Computed values

Calculations on PrCr2Si2C (space group P4/mmm) with GGA-PBE yield a ρ of 5.99 g cm⁻³ and a N(E_F) of 0.71 per eV per atom. Calculations on Na5Pu3O12 (space group P-6, no. 174) with r²SCAN yield a ρ of 6.05 g cm⁻³, a ΔE vs. competing phases of 62 meV/atom, a cohesive energy of 4.84 eV/atom and a N(E_F) of 0.22 per eV per atom. Calculations on Be3P2 (space group I4_1/acd, no. 142) with r²SCAN yield a ρ of 2.24 g cm⁻³, a ΔE vs. competing phases of -92 meV/atom and a cohesive energy of 3.97 eV/atom. Measurements on Be3P2 (I41/acd) find a density of 2.23 g/cm³ (tetragonal). With vdW-DF3-opt2, we obtain for HgSiTe3 (space group C2/m) a ρ of 6.23 g cm⁻³ and a ΔE vs. competing phases of 41 meV/atom.